Relaxed structures from a DFT study of interstitial H near the interface of amorphous HfO2 on monolayer WSe2

They can include metastable forms and reference structures, such as a clean host or a free molecule. Learned potentials proposed many of the starting structures, and made any amorphous part.

A periodic cell (H9Hf50O104Se32W16, charge -1), relaxed in HSE06+D3(BJ):
211
Lattice="13.1978 0 0 0 11.4296 0 0 0 20.1295" pbc="T T T"
Se 1.994 0.605 1.635
Se 5.284 0.643 1.627
Se 8.627 0.618 1.558
Se 11.929 0.617 1.597
Se 0.361 3.466 1.593
Se 3.629 3.45 1.623
Se 6.945 3.468 1.56
Se 10.293 3.465 1.563
Se 1.993 6.343 1.613
Se 5.258 6.33 1.592
Se 8.61 6.345 1.563
Se 11.921 6.333 1.571
Se 0.365 9.192 1.606
Se 3.62 9.227 1.633
Se 6.971 9.208 1.597
Se 10.287 9.195 1.587
W 8.624 2.526 3.2
W 11.908 2.52 3.248
W 0.34 5.375 3.244
W 6.959 5.382 3.2
W 10.265 5.377 3.208
W 8.623 8.247 3.221
W 11.914 8.227 3.245
W 5.295 8.259 3.222
W 6.979 11.119 3.23
W 10.266 11.103 3.234
W 1.989 2.511 3.277
W 5.309 2.548 3.258
W 3.628 5.366 3.251
W 2.001 8.244 3.276
W 0.352 11.086 3.281
W 3.65 11.104 3.294
Se 5.307 6.338 4.835
Se 8.608 6.328 4.849
Se 1.994 0.613 4.943
Se 5.346 0.647 4.915
Se 8.623 0.64 4.88
Se 11.893 0.623 4.914
Se 0.335 3.484 4.911
Se 3.638 3.472 4.913
Se 7.004 3.494 4.851
Se 10.246 3.486 4.873
Se 1.977 6.322 4.899
Se 11.887 6.322 4.896
Se 0.344 9.176 4.927
Se 3.669 9.183 4.925
Se 6.965 9.199 4.869
Se 10.26 9.193 4.89
H 5.833 6.703 7.06
H 2.855 5.701 7.181
O 5.478 3.448 7.277
H 8.526 7.045 7.353
H 0.416 0.341 7.551
O 3.569 6.101 7.686
O 0.179 10.843 7.697
O 0.982 2.081 7.77
O 10.992 2.534 7.811
O 6.163 6.348 7.892
O 8.442 7.737 8.018
Hf 5.99 1.754 8.129
O 2.87 9.391 8.181
O 4.06 0.975 8.286
O 7.993 1.367 8.464
O 13.114 5.032 8.488
O 1.075 7.674 8.541
Hf 12.717 3.151 8.614
Hf 5.035 4.739 8.733
O 11.966 8.635 8.918
O 10.711 6.391 9.049
O 6.059 11.167 8.969
Hf 2.432 1.903 9.091
O 3.217 3.808 9.139
Hf 3.027 7.538 9.105
Hf 0.679 9.644 9.117
Hf 9.956 2.041 9.347
O 5.047 8.545 9.332
Hf 4.102 10.49 9.295
Hf 10.045 8.253 9.351
Hf 6.862 7.512 9.499
O 8.804 3.758 9.63
Hf 12.775 6.685 9.565
O 5.863 2.947 9.717
O 9.897 11.246 9.713
O 2.137 11.404 9.808
O 8.157 9.213 9.877
Hf 7.838 11.24 9.903
O 11.826 1.349 10.191
O 0.884 2.938 10.219
O 6.522 5.532 10.181
O 4.113 6.071 10.21
O 11.325 3.641 10.325
Hf 9.961 5.194 10.624
O 1.667 6.23 10.595
O 2.299 9.028 10.596
O 8.856 7.051 10.765
O 13.081 10.58 10.913
Hf 2.4 4.359 11.004
O 8.409 1.458 11.095
O 3.219 2.126 11.114
Hf 7.351 3.317 11.058
O 13.164 8.024 11.182
O 10.532 9.005 11.246
Hf 11.197 11.145 11.31
O 11.616 6.073 11.403
O 4.315 10.766 11.358
O 6.427 7.869 11.59
O 7.097 10.508 11.71
Hf 12.675 2.658 11.787
Hf 1.715 10.992 11.843
Hf 5.268 6.087 11.902
O 8.89 4.354 12.14
Hf 1.764 7.731 12.12
Hf 8.499 8.78 12.122
O 6.307 1.895 12.294
Hf 4.402 1.292 12.44
O 0.922 4.205 12.386
O 3.804 4.699 12.376
O 6.38 4.461 12.509
O 3.861 7.822 12.469
O 0.754 1.227 12.646
O 11.235 1.314 12.623
Hf 5.322 9.387 12.617
Hf 11.747 7.663 12.677
O 9.385 10.668 12.903
O 1.424 9.471 13.144
Hf 7.662 0.531 13.163
O 2.954 0.189 13.344
O 11.803 3.728 13.31
O 0.472 7.039 13.539
O 9.805 8.117 13.588
O 5.609 11.291 13.638
O 7.189 8.956 13.735
O 12.001 9.472 13.704
O 8.559 2.288 13.794
O 3.691 2.498 13.973
Hf 7.866 4.285 13.958
Hf 0.04 5.038 14.118
O 5.274 6.324 14.055
O 8.032 6.287 14.081
Hf 10.543 2.425 14.209
O 11.451 6.225 14.186
Hf 4.266 4.381 14.431
Hf 1.874 1.549 14.47
O 2.705 5.644 14.559
O 4.872 8.996 14.638
O 0.671 3.114 14.844
Hf 10.326 9.987 14.836
O 7.66 0.03 15.148
O 10.449 0.628 15.097
O 6.226 3.919 15.066
Hf 6.648 7.545 15.112
Hf 0.4 9.371 15.093
O 9.603 4.286 15.153
Hf 9.77 6.552 15.221
Hf 3.529 7.334 15.242
O 1.25 11.267 15.423
Hf 5.657 10.726 15.597
O 2.236 8.737 15.774
O 12.021 10.288 16.044
O 11.471 2.635 16.087
O 13.165 5.168 16.118
O 10.092 8.374 16.125
O 7.889 6.691 16.446
O 5.187 7.1 16.414
O 2.301 2.064 16.472
O 4.165 3.963 16.506
O 13.183 7.861 16.546
O 5.977 1.191 16.611
O 6.713 9.372 16.682
O 4.025 11.033 16.838
O 8.067 2.901 16.89
Hf 0.191 3.257 16.921
O 9.578 10.702 16.898
Hf 11.397 0.581 17.03
Hf 8.221 0.83 17
Hf 6.104 3.325 17.026
O 2.926 6.594 17.038
O 10.228 5.838 17.111
Hf 10.099 3.751 17.251
Hf 1.896 0.143 17.389
O 0.059 1.197 17.548
Hf 12.343 6.289 17.747
Hf 1.68 8.023 17.794
O 9.931 1.679 17.916
Hf 3.166 3.085 18.088
O 11.895 4.173 18.126
O 6.259 5.053 18.089
Hf 10.258 9.092 18.119
Hf 4.63 6.463 18.222
Hf 7.917 6.254 18.332
O 1.295 9.952 18.265
Hf 5.018 0.475 18.431
O 1.375 3.702 18.414
O 7.152 0.124 18.516
O 5.154 2.545 18.661
O 8.669 8.035 18.731
Hf 7.058 9.426 18.708
O 11.545 10.674 18.714
O 3.047 1.102 18.798
O 0.751 6.639 18.818
O 11.425 7.717 18.769
O 8.945 4.515 18.942
O 6.306 7.45 18.939
H 12.463 10.398 18.857
O 3.554 8.087 18.951
O 3.527 4.957 19.149
H 2.599 5.245 19.216
H 4.085 8.893 19.175
O 5.233 10.092 19.268
H 8.883 10.154 19.266
H 8.48 3.863 19.474

A periodic cell (H9Hf50O104Se32W16, charge -1), relaxed in HSE06+D3(BJ):
211
Lattice="13.1978 0 0 0 11.4296 0 0 0 20.1295" pbc="T T T"
Se 1.92 0.605 1.645
Se 5.209 0.641 1.639
Se 8.543 0.617 1.567
Se 11.85 0.618 1.608
Se 0.285 3.47 1.607
Se 3.553 3.454 1.633
Se 6.876 3.47 1.566
Se 10.211 3.463 1.577
Se 1.919 6.343 1.635
Se 5.181 6.343 1.612
Se 11.848 6.336 1.591
Se 8.535 6.356 1.571
Se 0.284 9.188 1.623
Se 6.858 9.192 1.63
Se 10.2 9.196 1.593
Se 3.547 9.223 1.656
W 8.546 2.527 3.218
W 6.883 5.384 3.208
W 10.19 5.378 3.219
W 8.536 8.256 3.233
W 6.901 11.111 3.24
W 10.182 11.102 3.24
W 1.913 2.512 3.287
W 11.83 2.521 3.259
W 5.236 2.552 3.266
W 0.264 5.375 3.264
W 3.554 5.365 3.269
W 1.921 8.245 3.296
W 11.83 8.23 3.265
W 5.206 8.255 3.27
W 0.274 11.087 3.291
W 3.572 11.106 3.309
Se 8.543 0.638 4.892
Se 11.812 0.622 4.921
Se 5.274 0.652 4.926
Se 0.257 3.481 4.924
Se 3.564 3.467 4.925
Se 6.93 3.497 4.857
Se 10.17 3.488 4.886
Se 1.902 6.321 4.919
Se 5.235 6.323 4.859
Se 8.532 6.331 4.855
Se 11.807 6.322 4.912
Se 0.261 9.181 4.942
Se 6.887 9.203 4.9
Se 10.175 9.199 4.903
Se 1.915 0.616 4.952
Se 3.578 9.192 4.953
H 5.851 6.666 7.049
H 2.869 5.724 7.155
O 5.449 3.446 7.272
H 8.521 7.041 7.318
H 0.423 0.352 7.552
O 3.573 6.101 7.692
O 0.182 10.857 7.712
O 1.001 2.088 7.772
O 11.017 2.529 7.806
O 6.178 6.322 7.888
O 8.444 7.724 7.993
Hf 5.997 1.749 8.096
O 2.864 9.407 8.193
O 4.067 0.977 8.285
O 8.004 1.372 8.442
O 13.139 5.038 8.481
O 1.098 7.674 8.543
Hf 12.734 3.162 8.606
Hf 5.037 4.729 8.737
O 11.986 8.628 8.896
O 6.072 11.171 8.941
O 10.725 6.389 9.019
Hf 2.445 1.905 9.094
Hf 3.053 7.542 9.101
Hf 0.703 9.646 9.11
O 3.217 3.82 9.159
Hf 9.96 2.039 9.329
Hf 10.057 8.251 9.306
O 5.066 8.561 9.298
Hf 4.122 10.497 9.29
Hf 12.788 6.691 9.546
Hf 6.87 7.498 9.477
O 8.815 3.757 9.605
O 5.869 2.93 9.697
O 9.905 11.243 9.689
O 8.165 9.209 9.842
O 2.152 11.412 9.819
Hf 7.849 11.24 9.873
O 11.812 1.347 10.215
O 0.885 2.924 10.223
O 6.551 5.495 10.187
O 4.176 6.122 10.193
O 11.338 3.643 10.316
Hf 9.97 5.191 10.592
O 1.711 6.229 10.601
O 2.316 9.037 10.611
O 8.861 7.048 10.722
O 13.09 10.576 10.91
Hf 7.348 3.335 11.032
Hf 2.398 4.345 11.019
O 8.418 1.463 11.073
O 3.235 2.137 11.122
O 13.192 8.02 11.169
O 10.55 9.003 11.202
O 4.349 10.771 11.349
Hf 11.2 11.13 11.297
O 11.624 6.083 11.372
O 6.443 7.868 11.564
O 7.125 10.509 11.686
Hf 12.675 2.634 11.786
Hf 1.723 10.975 11.844
Hf 5.291 6.094 11.905
O 8.884 4.369 12.108
Hf 1.794 7.726 12.122
Hf 8.512 8.765 12.071
O 6.323 1.905 12.285
Hf 4.422 1.284 12.432
O 0.915 4.197 12.382
O 3.809 4.724 12.37
O 6.37 4.448 12.523
O 3.884 7.828 12.473
O 0.783 1.222 12.641
Hf 11.775 7.658 12.642
Hf 5.349 9.387 12.615
O 11.279 1.261 12.671
O 9.419 10.669 12.87
Hf 7.677 0.535 13.13
O 1.418 9.462 13.158
O 2.975 0.172 13.342
O 11.795 3.707 13.297
O 0.495 7.021 13.53
O 9.825 8.086 13.506
O 5.646 11.294 13.622
O 7.221 8.946 13.698
O 12.008 9.489 13.707
O 8.596 2.277 13.776
Hf 7.889 4.27 13.938
O 3.709 2.496 13.966
Hf 0.043 5.022 14.102
O 11.481 6.2 14.127
O 5.309 6.342 14.065
O 8.047 6.267 14.085
Hf 10.568 2.397 14.225
Hf 4.324 4.376 14.418
Hf 1.896 1.538 14.456
O 2.768 5.632 14.585
O 4.897 9.01 14.633
O 0.672 3.087 14.81
Hf 10.328 9.995 14.759
O 7.717 0.014 15.115
O 6.276 3.923 15.077
O 9.636 4.267 15.126
Hf 6.705 7.584 15.135
Hf 0.411 9.37 15.113
O 10.396 0.605 15.187
Hf 9.809 6.504 15.161
Hf 3.587 7.323 15.249
O 1.233 11.261 15.436
Hf 5.691 10.741 15.594
O 2.229 8.694 15.757
O 10.157 8.355 15.974
O 11.503 2.615 16.085
O 0.009 5.145 16.106
O 11.959 10.222 16.108
O 7.977 6.735 16.445
O 5.252 7.118 16.429
O 2.287 2.087 16.465
O 4.224 3.965 16.5
O 6.025 1.218 16.586
O 13.161 7.889 16.619
O 6.745 9.396 16.631
O 4.04 11.072 16.824
O 8.128 2.918 16.891
Hf 0.244 3.209 16.89
Hf 8.268 0.836 16.959
O 10.346 5.839 17.033
Hf 11.398 0.571 17.098
Hf 6.177 3.389 17.056
O 3.006 6.612 17.062
O 9.569 10.68 17.11
Hf 10.134 3.763 17.244
Hf 1.943 0.158 17.399
O 0.076 1.182 17.578
Hf 12.444 6.177 17.798
Hf 1.739 8.026 17.802
O 9.973 1.707 17.942
Hf 10.598 8.975 17.871
Hf 3.209 3.131 18.076
O 11.942 4.129 18.135
O 6.379 5.133 18.084
Hf 4.727 6.509 18.25
O 1.355 9.959 18.267
Hf 5.064 0.522 18.409
O 1.415 3.76 18.365
Hf 8.042 6.409 18.351
O 7.201 0.164 18.479
O 8.83 8.267 18.558
O 5.205 2.59 18.657
O 11.628 10.601 18.735
O 3.087 1.149 18.782
O 0.85 6.636 18.838
O 11.436 7.54 18.827
Hf 7.117 9.511 18.763
O 9.026 4.625 18.91
O 3.63 8.13 18.942
H 12.559 10.427 18.941
O 6.431 7.513 18.971
O 3.602 4.989 19.138
H 2.682 5.301 19.213
H 4.137 8.952 19.174
O 5.256 10.153 19.25
H 8.569 4.008 19.489
H 8.386 10.141 20.035

A periodic cell (H17Hf100O208Se64W32, charge +1), relaxed in HSE06+D3(BJ):
421
Lattice="13.1978 11.4296 0 -13.1978 11.4296 0 0 0 20.1295" pbc="T T T"
Se -4.546 6.399 1.536
Se -2.864 3.506 1.555
Se 0.399 3.51 1.584
Se 3.666 3.494 1.608
Se -1.232 6.378 1.563
Se 2.035 6.391 1.602
Se 5.309 6.379 1.578
Se 0.405 9.247 1.6
Se 10.331 9.248 1.619
Se -9.551 9.266 1.626
Se -6.193 9.264 1.568
Se -2.874 9.254 1.575
Se 3.666 9.279 1.623
Se 7.029 9.26 1.59
Se -11.174 12.076 1.629
Se -7.875 12.118 1.607
Se -4.522 12.098 1.559
Se -1.225 12.104 1.612
Se 2.035 12.085 1.641
Se 5.331 12.112 1.623
Se 8.676 12.086 1.569
Se 11.966 12.085 1.605
Se -6.202 14.945 1.554
Se -2.857 14.946 1.588
Se 0.405 14.945 1.626
Se 3.663 14.923 1.632
Se 6.986 14.938 1.553
Se -4.526 17.829 1.58
Se 2.03 17.807 1.639
Se 5.291 17.799 1.58
Se 0.397 20.657 1.626
Se -1.204 17.783 1.659
W -1.249 2.568 3.244
W -6.196 5.431 3.179
W -2.893 5.425 3.19
W 0.382 5.42 3.233
W 3.671 5.413 3.232
W -7.861 8.306 3.201
W -4.541 8.299 3.199
W -1.248 8.275 3.232
W 5.342 8.309 3.21
W 8.662 8.299 3.242
W -2.892 11.149 3.237
W -6.182 11.166 3.216
W 7.022 11.162 3.236
W -7.85 14.025 3.241
W -4.535 14.002 3.207
W 8.666 14.004 3.197
W -2.892 16.844 3.248
W -6.198 16.857 3.194
W 2.028 2.557 3.265
W 2.044 8.291 3.262
W -12.806 11.131 3.288
W 0.394 11.131 3.286
W 3.693 11.149 3.291
W -9.509 11.151 3.277
W 10.309 11.153 3.258
W -1.248 13.996 3.274
W 2.032 13.98 3.293
W 5.352 14.021 3.254
W 0.403 16.837 3.298
W 3.674 16.841 3.26
W -1.242 19.705 3.284
W 2.042 19.716 3.285
Se -4.549 6.381 4.826
Se 5.344 6.386 4.821
Se -6.166 14.97 4.848
Se 7.045 14.981 4.842
Se 5.364 17.823 4.824
Se -2.91 3.541 4.866
Se 0.379 3.534 4.903
Se 3.678 3.52 4.894
Se -1.272 6.369 4.881
Se 2.021 6.369 4.881
Se -9.473 9.234 4.906
Se -6.195 9.246 4.85
Se -2.904 9.231 4.879
Se 0.384 9.213 4.918
Se 3.712 9.224 4.914
Se 6.997 9.247 4.877
Se 10.296 9.246 4.92
Se -11.155 12.092 4.938
Se -7.814 12.124 4.899
Se -4.543 12.109 4.878
Se -1.265 12.087 4.924
Se 5.388 12.124 4.915
Se 8.66 12.127 4.889
Se 11.941 12.11 4.923
Se -2.92 14.949 4.899
Se 0.386 14.94 4.948
Se 3.689 14.945 4.917
Se -4.562 17.802 4.862
Se -1.264 17.794 4.94
Se 2.043 17.807 4.924
Se 0.398 20.658 4.947
Se 2.041 12.076 4.951
H -7.299 6.648 7.033
H 5.822 6.629 7.037
H 2.858 5.737 7.088
H 2.834 16.948 7.209
H -4.673 7.077 7.332
O -7.757 14.878 7.282
O 5.48 14.867 7.267
H -4.735 18.448 7.298
H 0.392 11.777 7.527
H -12.868 11.701 7.563
O 3.573 17.421 7.604
O 3.511 6.057 7.718
O 0.153 10.85 7.682
O 0.079 22.212 7.723
O 0.939 2.098 7.761
O -2.213 2.514 7.845
O 0.954 13.483 7.771
O -2.232 13.954 7.798
O -7.054 6.324 7.908
O 6.129 6.3 7.89
O -10.023 9.308 7.919
O 8.388 7.705 7.97
O -4.774 7.753 8.01
Hf -7.23 13.168 8.093
Hf 5.977 13.16 8.098
O 2.833 9.399 8.183
O -9.156 12.406 8.24
O 4.038 12.395 8.277
O -5.221 12.781 8.444
O -0.097 16.436 8.403
O -0.087 5.06 8.51
O 7.982 12.788 8.458
O 1.089 19.119 8.481
Hf -0.502 3.188 8.62
O 1.04 7.687 8.55
Hf -0.506 14.559 8.596
Hf 4.993 4.71 8.749
Hf 4.999 16.138 8.716
O -1.283 20.013 8.837
O -1.259 8.656 8.935
O 6.046 11.151 8.934
Hf 3.079 19.005 8.893
O -7.165 11.171 8.962
Hf -10.799 13.295 9.044
O -2.522 17.768 8.987
O -2.513 6.409 9.058
Hf 2.997 7.546 9.089
Hf 0.666 9.664 9.1
Hf 2.409 13.314 9.087
O 3.186 15.213 9.133
Hf -9.099 10.455 9.221
Hf 0.542 21.036 9.183
O 3.209 3.747 9.252
Hf -3.183 8.274 9.346
O 5.028 8.551 9.293
Hf 4.095 10.491 9.277
Hf -3.284 13.451 9.317
Hf -3.194 19.63 9.277
O -8.091 8.524 9.388
Hf 9.921 13.463 9.366
Hf -6.339 7.487 9.503
Hf 6.819 7.493 9.457
Hf -0.423 18.075 9.475
Hf -0.463 6.714 9.574
O -11.101 11.315 9.633
O -4.416 15.178 9.604
O 8.767 15.188 9.633
O -3.329 11.224 9.695
O 9.876 11.249 9.749
O -7.375 14.323 9.717
O 5.82 14.334 9.704
O 8.127 9.187 9.828
O 2.109 11.389 9.805
O -5.071 9.208 9.891
Hf -5.388 11.235 9.892
Hf 7.827 11.225 9.873
O 0.843 2.912 10.235
O 4.103 6.119 10.184
O -1.412 12.779 10.18
O 0.857 14.375 10.215
O -6.711 16.899 10.185
O 6.433 16.926 10.194
O 3.984 17.492 10.193
O -1.473 1.362 10.319
O -1.891 3.667 10.325
O -1.872 15.082 10.328
O 2.375 20.401 10.374
Hf -3.274 5.197 10.619
O 1.636 6.25 10.609
O 2.266 9.026 10.616
Hf -3.249 16.602 10.576
O 1.478 17.598 10.623
O -4.375 18.449 10.71
O -4.395 7.042 10.751
O -0.141 10.585 10.916
O -0.09 22.108 10.905
Hf 2.292 4.405 10.999
Hf -5.885 14.762 11.03
Hf 7.285 14.767 11.035
Hf 2.354 15.808 10.976
O -0.046 19.57 11.039
O -4.812 12.885 11.078
O 8.348 12.888 11.097
O -10.141 13.21 11.112
O 3.181 13.519 11.112
O -0.072 8.022 11.213
O -2.689 20.419 11.159
O -2.706 9 11.259
O -8.948 10.732 11.343
O 4.313 10.758 11.344
Hf -2.022 11.153 11.286
O -1.577 17.549 11.319
O -1.629 6.082 11.42
Hf 11.18 11.105 11.376
O 6.402 7.846 11.546
O -6.799 7.835 11.627
O -6.131 10.511 11.706
O 7.089 10.491 11.679
Hf -11.405 11.237 11.714
Hf -0.6 2.656 11.808
Hf 1.689 10.986 11.837
Hf -0.535 14.107 11.789
Hf 5.238 6.079 11.874
Hf 5.176 17.512 11.875
Hf 1.757 19.209 11.941
Hf 8.489 8.739 12.04
O -4.367 4.363 12.13
Hf 1.73 7.751 12.147
Hf -4.762 8.777 12.11
O -4.33 15.773 12.107
O 3.769 4.665 12.321
O -6.878 13.354 12.316
O 6.274 13.352 12.316
O 0.835 4.232 12.387
Hf -8.768 12.691 12.431
Hf 4.378 12.709 12.422
O 0.91 15.611 12.412
O 3.739 16.118 12.383
O 3.8 19.241 12.439
O 3.839 7.817 12.48
O -6.856 15.883 12.541
O 6.314 15.9 12.523
Hf -7.943 9.371 12.586
Hf 5.317 9.369 12.589
O -1.96 12.732 12.625
Hf -1.437 19.102 12.574
O 0.768 1.302 12.665
Hf -1.506 7.671 12.675
O 0.741 12.659 12.664
O 11.274 12.662 12.783
O -3.842 10.663 12.918
O 9.385 10.67 12.855
O 1.462 21.041 12.963
Hf 7.631 11.962 13.11
O 1.378 9.479 13.166
Hf -5.539 11.961 13.152
O -1.492 3.723 13.313
O 2.941 11.595 13.347
O -10.228 11.655 13.374
O -1.368 15.155 13.352
O 0.506 18.546 13.426
O -3.362 19.488 13.456
O -1.25 21.057 13.476
O 0.431 7.041 13.574
O -3.479 8.101 13.579
O -7.606 11.298 13.599
O 5.61 11.286 13.611
O 7.211 8.915 13.672
O -6.095 8.964 13.742
O -1.234 9.47 13.752
O -4.597 13.693 13.811
O 8.544 13.692 13.797
O -9.459 13.955 13.941
Hf -5.311 15.675 13.931
Hf 7.82 15.668 13.93
O 5.314 6.336 14.023
O 3.673 13.901 13.984
Hf -0.067 5.05 14.101
O -5.268 6.234 14.147
Hf 0.126 16.494 14.14
O -5.12 17.671 14.081
O -1.656 17.665 14.134
O 5.151 17.737 14.063
O -1.822 6.223 14.169
Hf -2.617 13.822 14.214
Hf -2.693 2.405 14.269
Hf 4.354 4.396 14.39
Hf -11.278 13.085 14.434
Hf 4.242 15.787 14.425
Hf 1.858 12.951 14.452
O 2.799 5.636 14.566
O -8.482 9.026 14.611
O 4.892 8.997 14.618
O 2.598 17 14.597
Hf 10.307 10.031 14.701
Hf 0.467 21.088 14.744
O 0.635 3.15 14.823
Hf -2.911 9.965 14.806
O 0.695 14.566 14.863
Hf 6.708 7.537 15.071
Hf -6.648 7.553 15.082
Hf 0.382 9.344 15.129
O 7.684 11.368 15.102
O -5.569 11.457 15.144
O -2.716 12.007 15.126
O -6.91 15.348 15.097
O 6.2 15.288 15.062
Hf -3.354 17.921 15.143
O -3.621 4.274 15.161
Hf -3.506 6.502 15.208
Hf 3.582 7.33 15.232
O -3.567 15.702 15.163
Hf 3.381 18.732 15.214
O 10.192 12.06 15.297
O 1.212 11.25 15.445
O -11.907 11.35 15.378
Hf 5.659 10.733 15.56
Hf -7.624 10.768 15.555
O 1.798 19.957 15.706
O 2.224 8.693 15.762
O -3.043 19.809 15.887
O -1.179 21.755 15.872
O -2.99 8.3 16.042
O -1.736 2.593 16.105
O -0.1 5.172 16.108
O -1.709 14.03 16.096
O -1.238 10.184 16.165
O -0.052 16.612 16.215
O -8.126 7.13 16.379
O 5.262 7.089 16.392
O -5.193 18.224 16.425
O 2.274 2.124 16.456
O 4.228 3.981 16.498
O -5.326 6.97 16.458
O 2.265 13.501 16.487
O 4.193 15.415 16.535
O -0.016 7.865 16.646
O -6.644 9.395 16.63
O 6.723 9.352 16.6
O -7.186 12.591 16.686
O 6.084 12.561 16.656
O -9.229 11.107 16.81
O 4.043 11.073 16.814
Hf 0.189 3.24 16.882
Hf 8.327 12.193 16.923
O -5.104 14.302 16.917
O 8.114 14.264 16.875
Hf 0.234 14.591 16.903
O -3.665 10.643 16.973
Hf -4.989 12.213 17.009
Hf 6.173 14.794 17.046
O 2.834 18.073 17.039
O 3.011 6.604 17.051
Hf -1.801 11.985 17.052
Hf 11.395 11.967 17.105
Hf -7.038 14.826 17.076
O -2.899 17.293 17.114
O -3.182 5.836 17.167
O 9.68 10.564 17.168
Hf -3.128 15.125 17.246
O -0.572 19.349 17.167
Hf -3.135 3.731 17.301
Hf -11.279 11.621 17.392
Hf 1.952 11.556 17.395
O 0.067 1.194 17.558
O 0.062 12.581 17.579
Hf -0.76 6.215 17.824
Hf 1.752 8.016 17.803
Hf 1.528 19.428 17.832
Hf -2.401 20.285 17.755
Hf -2.683 8.992 17.918
O -3.269 13.077 17.911
O 9.978 13.088 17.977
O 6.396 16.578 17.975
Hf -0.823 17.409 17.975
Hf 3.177 3.163 18.062
O -1.323 4.176 18.121
Hf 3.19 14.531 18.091
O -6.773 16.559 18.065
Hf 4.739 6.485 18.215
O -1.336 15.427 18.205
Hf 4.624 17.908 18.19
O 1.337 21.396 18.247
O 1.381 3.796 18.339
Hf -5.134 6.388 18.302
O 1.395 9.938 18.286
Hf -5.094 17.832 18.305
Hf 5.089 11.924 18.422
Hf -8.184 11.965 18.444
O 1.386 15.16 18.381
O 7.353 11.464 18.527
O 8.906 8.307 18.616
Hf -6.317 9.399 18.605
Hf 7.114 9.429 18.558
O 11.797 10.468 18.613
O -5.955 11.449 18.585
O 5.211 14.004 18.646
O -4.474 8.393 18.7
O -8.026 14.03 18.669
H -0.442 21.76 18.747
O -1.845 7.528 18.823
O -1.706 10.642 18.764
O 3.122 12.54 18.781
O -10.142 12.6 18.775
O 0.826 6.635 18.853
O -6.871 7.46 18.911
O 6.47 7.496 18.905
O 3.656 8.088 18.943
O -4.181 16.03 18.927
O 0.795 17.979 18.929
O 3.473 19.49 18.923
O -4.293 4.539 18.956
O 3.601 4.996 19.131
H -0.803 10.499 19.074
O 3.554 16.405 19.128
H 2.69 5.325 19.234
H -9.263 8.89 19.18
H 4.168 8.909 19.162
O -8.075 10.119 19.199
O 5.309 10.086 19.164
H 2.632 16.706 19.24
O -1.96 18.797 19.177
H 8.395 15.387 19.528
H -4.671 15.451 19.52
H -2.63 18.614 19.835
